Computed values

Mg2InBi (space group Pmmn) was studied in r²SCAN, where its volume equals 25.1 Å3/atom.

Within r²SCAN, Sc3C (space group No. 166) is found to have a formation energy from the elements of -0.39 eV per atom.

A C(N)[0] center (next to 6 Zr) in Zr4NbCN4 (space group No. 166) (30-site supercell, all Δμ = 0 relative to the elemental phases) was studied in HSE06 (remark: doubtful: it includes the strain energy of another functional's geometry), where its ΔEf equals 1.47 eV.

The (001) surface of CeTiGe (space group P4/nmm) (15.5 Å film) was studied in LDA, where its net spin moment equals 0.08 μB per atom.

Within PBEsol, SnPb7S2Se4Te2 (space group I4/mmm) is found to have a Γ-point frequency of the computational cell's topmost phonon branch of 196.4 cm^-1.

A Cd(Sc) center in La2ScTaO7 (space group No. 74) (1 out of 4) was studied in PBEsol, where its total spin magnetic moment of the cell equals 1 Bohr magnetons and its largest local magnetic moment (spin contribution) equals 0.243 Bohr magnetons.

A neutral Si vacancy in NbMoSi (space group Pnma) (24-atom cell, from the pure elements) was studied in r²SCAN, where its ΔEf equals 3.13 eV.

Within PBEsol, ScCuSe2 (space group No. 12) is found to have a computed Eg of 0.47 eV.